Calculated properties

crystal  space group  case  method  remark  specific surface energy [J m-2]  measured
TlAsS3  Immm  (101) facet  r²SCAN+rVV10  -  0.23  -
K7La5H2O10  R-3m  (0001) surface  r2SCAN  -  0.58  -
magnesium nickel tin oxide MgNi7Sn4O16  R-3m  (10-17) facet  r2SCAN  may be polar  1.50  -
Mg-Ru-Al compound MgRuAl2  Fm-3m  (110) facet  r2SCAN  -  1.09  -
La2AlRhO6  P21/c  (112) surface  r2SCAN  -  1.48  -
ruthenium boride Ru2B  P-6m2  (10-10) facet  r2SCAN  -  2.84  -
MgCa2SeS2  P3m1  (01-13) facet  r2SCAN  -  0.60  -
lanthanum copper silicide LaCuSi  P63/mmc  (0001) facet  r2SCAN  -  1.40  -
Fe-Ga compound Fe6Ga  R-3m  (01-18) facet  r2SCAN  -  2.36  -
Mg9W12O2H2S24Br16  C2  (100) facet  r2SCAN  -  0.87  -
Sc5Zr2Ta3Os10  C2/m  (001) surface  r2SCAN  -  3.01  -
Al2O3  C2/c  (001) surface  r2SCAN  may be polar  1.76  Al2O3 (phase not stated): mean surface energy 0.9 J/m²
layered perovskite Ta2LaRbO7  -  (001) facet  r2SCAN  -  0.27  -
barium gold oxide BaAu2O2  I41/amd  (001) facet  r2SCAN  -  0.68  -
Ba3PbZrO7  I4mm  (100) surface  r2SCAN  -  0.93  -
CdZnTe2  I-42d  (100) surface  r2SCAN  -  0.39  -
niobium gallium aluminum germanide NbGaAlGe  I-4m2  (112) facet  r2SCAN  -  0.50  -
1T-MoS2  P-3m1  (0001) facet  r²SCAN+D4  -  0.19  -
ScBO3  Cmcm  (310) facet  r2SCAN  -  0.89  -
Ni20As17Te8  P-3m1  (0001) facet, no spin  r2SCAN  -  0.05  -
silver iodide AgI  C2/c  (201) facet  r²SCAN+rVV10  perhaps lowered by a distortion  0.24  -
Rb2GeW3O12  P4332  (100) facet  r2SCAN  -  0.69  -
Au2Ti4SiC2  P63/mmc  (0001) facet  r2SCAN  -  0.85  -
NaTeO3F  P21/c  (010) surface  r²SCAN+rVV10  -  0.48  -